Computed values

BaSrAlTaO6 (space group P4/nmm), (112) surface by r2SCAN -> surface energy 1.41 J/m2
Ba₂MgO₂F₂ (space group I4/mmm) by r2SCAN -> energy of formation -3.39 eV/atom
CdSe₂ (space group Pbca) by r2SCANh -> calculated least direct gap 1.44 eV, calculated band gap with spin-orbit coupling 1.25 eV, density 5.95 g/cm³, energy above competing phases 69 meV/atom
FeCoB (space group P4/mbm), (211) surface, slab: large by RPBE -> adsorption energy of C by RPBE 1.81 eV, adsorption energy of O by RPBE -0.57 eV, adsorption energy of C less that of O by RPBE 2.38 eV
Li8Ba3Ca3Si4N12 (space group P2) by HSE06 -> calculated least direct gap 3.12 eV
Na₂CdO₂ (space group C2/c) by r2SCAN -> energy of formation -1.35 eV/atom
lisiguangite (BiCuPtS₃) by HSE06 -> calculated least direct gap 1.46 eV, calculated band gap with spin-orbit coupling 1.15 eV, density 7.59 g/cm³, energy above competing phases -26 meV/atom
Ba2CrS4 (space group Pnma), element: Cr by r2SCAN+U (U by linear response) -> band gap by r2SCAN+U, with its own U and no V 0.75 eV